## FeV3Nb2 (10-10) (space group P6_3/mmc, hexagonal), 8.6-Å-thick slab
r²SCAN results
DOS within ~0.2 eV of E_F: 1.189 states/eV per atom

## AlAg2Co3 (100) (space group C2/m, monoclinic), 4.1-Å-thick slab
EAM (force field) results
E_surf: 1.54 J/m2